DFT results

We ran DFT-r2SCAN on tetragonal (P42/nmc) HfO2 with Y on 6.25% of the cation sites and compensating vacancies on 1.56% of the O sites, with the dopants filling adjacent cation planes in turn, normal to the polar phase's b axis (stress-free, Hf30Y2O63 cell) (remark: not checked against measurements; the tetragonal cell is distorted, and is tetragonal only on average; the cell is held, and may deform if free) and found that its mean optical dielectric constant is 4.66.
When Pca2₁ Hf<sub>0.5</sub>Zr<sub>0.5</sub>O<sub>2</sub> with Y on 3.12% and P on 3.12% of the cation sites (stress-free, one quasi-random Hf15Zr15YPO64 cell) is calculated with DFT-HSE06 (remark: not checked against measurements), the mean optical dielectric constant is 4.46.
We ran DFT (LDA) on magnesium and tantalum co-doped HfO<sub>2</sub>, monoclinic P21/c polymorph, 3.12% and 6.25% of cation sites respectively (stress-free, one quasi-random Hf29Ta2MgO64 cell) (remark: not checked against measurements) and found that its mean optical dielectric constant is 5.02.
We ran DFT (LDA) on charge-compensated Y/Ce co-doped polar orthorhombic HfO<sub>2</sub> (Pca2_1) with Y on 6.25% and Ce on 3.12% of cation sites and vacancies on 1.56% of O sites (stress-free, one quasi-random Hf29Y2CeO63 cell) (remark: not checked against measurements) and found that its mean optical dielectric constant is 5.19.
When Sc,H-codoped monoclinic Hf<sub>0.5</sub>Zr<sub>0.5</sub>O<sub>2</sub> (P21/c) with Sc on 6.25% of cation sites and H on 3.12% of anion sites (stress-free, one quasi-random Hf15Zr15Sc2O62H2 cell) is calculated with r2SCAN+rVV10 (remark: not checked against measurements), the mean optical dielectric constant is 4.72.
When Ti-alloyed polar Pca2₁ Hf<sub>0.25</sub>Zr<sub>0.75</sub>O<sub>2</sub> with Ti on 6.25% of cation sites (stress-free, one quasi-random Zr23Hf7Ti2O64 cell) is calculated with r2SCAN+rVV10 (remark: not checked against measurements), the mean optical dielectric constant is 5.10.
When Pca2₁ HfO<sub>2</sub> with La on 9.38% and V on 9.38% of the cation sites (stress-free, one quasi-random Hf26La3V3O64 cell) is calculated with r2SCAN+rVV10 (remark: not checked against measurements; the polar phase is strongly distorted), the mean optical dielectric constant is 4.93.
When Pca2₁ ZrO<sub>2</sub> with Si on 3.12% and Sn on 3.12% of the cation sites (stress-free, one quasi-random Zr30SiSnO64 cell) is calculated with DFT-r2SCAN (remark: not checked against measurements), the mean optical dielectric constant is 4.95.
We ran DFT (LDA) on Sc,H-codoped monoclinic HfO<sub>2</sub> (P21/c) with Sc on 6.25% of cation sites and H on 3.12% of anion sites (stress-free, one quasi-random Hf30Sc2O62H2 cell) (remark: not checked against measurements) and found that its mean optical dielectric constant is 4.98.
We ran DFT-HSE06 on monoclinic Hf<sub>0.75</sub>Zr<sub>0.25</sub>O<sub>2</sub>, space group P21/c, with Ge substituted on 6.25% of the cation sublattice (stress-free, one quasi-random Hf23Zr7Ge2O64 cell) (remark: not checked against measurements) and found that its mean optical dielectric constant is 4.31.
We ran DFT-PBEsol on Hf<sub>0.5</sub>Zr<sub>0.5</sub>O<sub>2</sub> with the monoclinic P21/c structure, Ag acceptors on 6.25% of the cation sublattice, O-site vacancies (4.69%) providing charge compensation (stress-free, one quasi-random Hf15Zr15Ag2O61 cell) (remark: not checked against measurements) and found that its mean optical dielectric constant is 5.13.
When Al-doped tetragonal (P42/nmc) Hf<sub>0.25</sub>Zr<sub>0.75</sub>O<sub>2</sub> with Al on 12.5% of cation sites and compensating vacancies on 3.12% of O sites (stress-free, one quasi-random Zr21Hf7Al4O62 cell) is calculated with DFT-PBEsol (remark: not checked against measurements; the tetragonal cell is distorted, and is tetragonal only on average), the mean optical dielectric constant is 5.18.
When monoclinic Hf<sub>0.75</sub>Zr<sub>0.25</sub>O<sub>2</sub>, space group P21/c, with Si substituted on 3.12% of the cation sublattice (stress-free, one quasi-random Hf23Zr8SiO64 cell) is calculated with r2SCAN+rVV10 (remark: not checked against measurements), the mean optical dielectric constant is 4.61.
When Ga-doped tetragonal (P42/nmc) Hf<sub>0.25</sub>Zr<sub>0.75</sub>O<sub>2</sub> with Ga on 6.25% of cation sites and compensating vacancies on 1.56% of O sites (stress-free, one quasi-random Zr23Hf7Ga2O63 cell) is calculated with r2SCAN+rVV10 (remark: not checked against measurements), the mean optical dielectric constant is 4.95.
We ran DFT-r2SCAN on Pca2₁ HfO<sub>2</sub> with La on 12.5% and Mo on 6.25% of the cation sites (stress-free, one quasi-random Hf26La4Mo2O64 cell) (remark: not checked against measurements) and found that its mean optical dielectric constant is 4.85.
When carbon-doped polar orthorhombic HfO<sub>2</sub> (space group Pca2_1), C on 1.56% of anion sites, compensating V_O on 1.56% of O sites (stress-free, Hf32CO62 cell) is calculated with DFT-PBEsol (remark: not checked against measurements), the mean optical dielectric constant is 5.28.
We ran DFT-PBEsol on Al-doped tetragonal (P42/nmc) ZrO<sub>2</sub> with Al on 12.5% of cation sites and compensating vacancies on 3.12% of O sites (clamped to the polar phase's (111) plane at 0% biaxial strain, in its own lowest orientation, one quasi-random Zr28Al4O62 cell) (remark: not checked against measurements; the tetragonal cell is distorted, and is tetragonal only on average) and found that its mean optical dielectric constant is 5.25.
When selenium-substituted monoclinic Hf<sub>0.5</sub>Zr<sub>0.5</sub>O<sub>2</sub>, space group P21/c, with Se on 1.56% of anion sites (stress-free, one quasi-random Hf16Zr16O63Se cell) is calculated with DFT-HSE06 (remark: not checked against measurements), the mean optical dielectric constant is 4.53.
We ran DFT-HSE06 on Pca2₁ Hf<sub>0.5</sub>Zr<sub>0.5</sub>O<sub>2</sub> with 12.5% Ho on cation sites, compensated by vacancies on 3.12% of O sites (stress-free, one quasi-random Hf14Zr14Ho4O62 cell) (remark: not checked against measurements) and found that its mean optical dielectric constant is 4.42.
We ran DFT-HSE06 on P42/nmc Hf<sub>0.5</sub>Zr<sub>0.5</sub>O<sub>2</sub> containing 3.12 cation% Ca, compensating O vacancies on 1.56% and further uncompensated O vacancies on 1.56% of the O sites (stress-free, one quasi-random Zr16Hf15CaO62 cell) (remark: not checked against measurements) and found that its mean optical dielectric constant is 4.70.
When Pca2₁ ZrO<sub>2</sub> with Sc on 12.5% and W on 6.25% of the cation sites (stress-free, one quasi-random Zr26Sc4W2O64 cell) is calculated with DFT-r2SCAN (remark: not checked against measurements), the mean optical dielectric constant is 5.09.
We ran r2SCAN+rVV10 on tetragonal (P42/nmc) HfO2 with Ca on 3.12% of the cation sites and W on 3.12% of the cation sites (stress-free, one quasi-random Hf30CaWO64 cell) (remark: not checked against measurements; the tetragonal cell is distorted, and is tetragonal only on average) and found that its mean optical dielectric constant is 4.77.
We ran DFT-r2SCAN on Pca2₁ ZrO<sub>2</sub> with Ge on 3.12% and Sn on 3.12% of the cation sites (stress-free, one quasi-random Zr30GeSnO64 cell) (remark: not checked against measurements) and found that its mean optical dielectric constant is 4.98.
When Y/W co-doped tetragonal Hf<sub>0.5</sub>Zr<sub>0.5</sub>O<sub>2</sub> (P42/nmc) with 6.25% Y and 3.12% W on the cation sites (stress-free, one quasi-random Zr15Hf14Y2WO64 cell) is calculated with DFT-PBEsol (remark: not checked against measurements), the mean optical dielectric constant is 5.38.
When HfO<sub>2</sub> with the monoclinic P21/c structure, Tb acceptors on 6.25% of the cation sublattice, O-site vacancies (1.56%) providing charge compensation (stress-free, one quasi-random Hf30Tb2O63 cell) is calculated with DFT-r2SCAN (remark: not checked against measurements), the mean optical dielectric constant is 4.48.
When tetragonal (P42/nmc) ZrO2 with Y on 3.12% of the cation sites and Cl on 1.56% of the anion sites (stress-free, one quasi-random Zr31YO63Cl cell) is calculated with DFT (LDA) (remark: not checked against measurements; the cell is held, and may deform if free), the mean optical dielectric constant is 5.54.
We ran DFT (LDA) on Y/Mo co-doped tetragonal HfO<sub>2</sub> (P42/nmc) with 6.25% Y and 3.12% Mo on the cation sites (stress-free, one quasi-random Hf29Y2MoO64 cell) (remark: not checked against measurements; the tetragonal cell is distorted, and is tetragonal only on average; the cell is held, and may deform if free) and found that its mean optical dielectric constant is 5.28.
When Sr/W co-doped tetragonal ZrO<sub>2</sub> (P42/nmc) with 6.25% Sr and 6.25% W on the cation sites (stress-free, one quasi-random Zr28Sr2W2O64 cell) is calculated with DFT-PBEsol (remark: not checked against measurements), the mean optical dielectric constant is 5.54.
When tetragonal (P42/nmc) ZrO2 with Y on 6.25% of the cation sites and V on 6.25% of the cation sites (stress-free, one quasi-random Zr28Y2V2O64 cell) is calculated with r2SCAN+rVV10 (remark: not checked against measurements), the mean optical dielectric constant is 5.12.
We ran DFT-HSE06 on the polar Pca2₁ phase of Hf<sub>0.5</sub>Zr<sub>0.5</sub>O<sub>2</sub> with 3.12 cat.% Sc and H on 1.56% of anion sites (stress-free, one quasi-random Zr16Hf15ScO63H cell) (remark: not checked against measurements) and found that its mean optical dielectric constant is 4.56.
When monoclinic (P21/c) ZrO2 with Ca on 3.12% of the cation sites and W on 3.12% of the cation sites (stress-free, one quasi-random Zr30CaWO64 cell) is calculated with DFT-PBEsol (remark: not checked against measurements), the mean optical dielectric constant is 5.35.
We ran DFT-r2SCAN on Sr/Nb co-doped tetragonal Hf<sub>0.5</sub>Zr<sub>0.5</sub>O<sub>2</sub> (P42/nmc) with 6.25% Sr and 12.5% Nb on the cation sites (stress-free, one quasi-random Hf13Zr13Nb4Sr2O64 cell) (remark: not checked against measurements; the tetragonal cell is distorted, and is tetragonal only on average) and found that its mean optical dielectric constant is 4.88.